r²SCAN predicts that the (100) surface of CoPdNi (C2/m) (10.6 Å film) has a near-Fermi-level density of states (DOS, window half-width ≈ 0.2 eV) of 0.887 states/eV per atom, a spin polarization P close to the Fermi level of -69.22 % and a largest on-site spin moment of 2.134 μ_B.